CSe2 [Pa-3] by optB88-vdW → ΔE relative to Pbcn -3.29 meV atom⁻¹
anatase-type zirconium(IV) oxide by N12 → ΔE relative to Pbcn -17.62 meV atom⁻¹